Simulation summary

Compound; Space group; Case; Method; Result
IrPd3; Pm-3m; -; MS2; "N(E) within ~0.2 eV of EF 1.281 states/eV per atom; mean Fermi speed 3.789 10⁵ m/s"
tetragonal Pd-Pt-Sn compound Pd2PtSn; P4/mmm; -4.5% equibiaxial strain in (001); r2SCAN; "N(E) within ~0.2 eV of EF 0.191 states/eV per atom; mean Fermi speed 3.601 10⁵ m/s; elastic strain energy 61.15 meV per atom; mean biaxial stress (tension positive) -14.83 GPa"